GaAl2N3 (Cm), Cm order with 44% unlike pairs
functional: HSE03
remark: doubtful: it includes the strain energy of another functional's geometry
total energy with respect to the Cm configuration with 50% unlike-atom pairs: 0.876 meV atom⁻¹

monoclinic InAl2Sb3 (Cm, monoclinic), ordering with Cm symmetry, 44% of pairs unlike
functional: revPBE
remark: doubtful: it includes the strain energy of another functional's geometry
total energy with respect to the Cm configuration with 50% unlike-atom pairs: 4.871 meV atom⁻¹

monoclinic In3As2Sb (Cm, monoclinic)
functional: PBE+D2
remark: doubtful: it includes the strain energy of another functional's geometry
total energy with respect to the Cm configuration with 50% unlike-atom pairs: 5.808 meV atom⁻¹

monoclinic MgZn2O3 (Cm, monoclinic), ordering with Cm symmetry, 39% of pairs unlike
functional: MACE-MPA-0+D3(BJ) (machine-learned potential)
total energy with respect to the Cm configuration with 50% unlike-atom pairs: 2.665 meV atom⁻¹

monoclinic Nb3AsP2 (Cm, monoclinic), ordering with Cm symmetry, 42% of pairs unlike
functional: PET-OMAD-S (machine-learned potential)
total energy with respect to the Cm configuration with 50% unlike-atom pairs: 0.902 meV atom⁻¹

monoclinic ordered WS0.75Se1.25 (Cm, monoclinic), ordering with Cm symmetry, 45% of pairs unlike
functional: r2SCAN+rVV10
remark: doubtful: it includes the strain energy of another functional's geometry
total energy with respect to the Cm configuration with 50% unlike-atom pairs: 0.808 meV atom⁻¹

trigonal InGa2N3 (P3m1, trigonal)
functional: optB88-vdW
remark: doubtful: it includes the strain energy of another functional's geometry
total energy with respect to the Cm configuration with 50% unlike-atom pairs: 25.08 meV atom⁻¹